Simulation summary

According to transition-state theory on ωB97M-V//PBE0-D3(BJ) with Lindemann falloff, the gas-phase reaction Al(C2H5)3 → AlH(C2H5)2 + C2H4 (remark: this method missed its lab check on main-group rates) has a log10 of the rate constant in s⁻¹ (300 °C, in 100 Pa of N2) of 1.0.